Computed values

r2SCAN+rVV10 predicts that a full inhibitor layer of tris(dimethylamino)(methyl)silane (bound by SiMe(NMe2)3 + H* → SiC5H15N2* + C2H7N) on methylated amorphous SiO2 (a model of SiOCH), with 2.8 Si-CH3 and 1.4 OH per nm² (1.45 nm² cell, 0.7 molecules per nm²) (remark: another form might fill its gaps; one patch of a glass that a learned potential made; the slab may have a lower form) has a highest occupied level of the slab (relative to vacuum) of -5.00 eV and a lowest unoccupied level of the slab (relative to vacuum) of -1.22 eV. HSE06//r2SCAN+rVV10 predicts that bare buckled-dimer Si(100), p(2×2) cell, following fluorine adsorption to 16.9 × 10¹⁴ cm⁻² (1.18 nm² supercell) (remark: a rebuilt layer, which a real surface needn't reach; r2SCAN+rVV10 missed its lab check on level shifts) has a highest occupied level of the slab (relative to vacuum) of -7.25 eV and a lowest unoccupied level of the slab (relative to vacuum) of -5.22 eV.